Calculated properties

crystal	space group	theory	formation energy from the elements [eV per atom]
Na5Mn2AlF12	P-1	r2SCAN+U	-3.15